Computed values

Formula; Space group; Case; Functional; Result
trigonal Mg₂CaPAs; P3m1, trigonal; -; TASK; mean electron effective mass 0.44 m_e
face-centered cubic Pd; -; +1.6% uniaxial strain along [111], other dimensions held; GFN1-xTB (tight binding); "energy relative to the unstrained cell 2.344 meV/atom; uniaxial stress, positive in tension 2.634 GPa"